First-principles data

1. HgNaCsSe2 (I-4m2): HSE06 calculated lowest direct bandgap 1.388 eV
2. ZrSiC2 (Pmn2_1), in the unit cell of TiSiC2: BEEF-vdW calculated lowest direct bandgap 0.577 eV
3. C5N4 (R3c): r²SCAN-L calculated lowest direct bandgap 6.125 eV
4. CsGaTe2 (C2): B3PW91 calculated lowest direct bandgap 2.852 eV
5. Al2GaAs3 (Imm2): HSE06 calculated lowest direct bandgap 2.321 eV
6. Ba2SeH2 (I4/mmm): HSE06 calculated lowest direct bandgap 2.978 eV
7. Pb7STe6 (R-3m): CAM-B3LYP calculated lowest direct bandgap 3.227 eV
8. NbLaBa2O6 (I4/m), +1.6% uniaxial deformation along [100], cell otherwise fixed: r2SCAN calculated lowest direct bandgap 3.648 eV
9. BaCaCu2P2 (P-3m1): HISS (remark: doubtful) calculated lowest direct bandgap 1.218 eV
10. α-Mg2C3, (001)-plane biaxial strain: -3.6%, cell clamped out of plane: vdW-DF calculated lowest direct bandgap 2.941 eV
11. ordered YSc0.5In0.5N2 (Cmmm), P = 4 GPa: HSE06 calculated lowest direct bandgap 1.890 eV
12. ordered Sr0.5Ca0.5S (R-3m), (10-10)-plane biaxial strain: +3%, cell clamped out of plane: SCAN+rVV10 calculated lowest direct bandgap 3.479 eV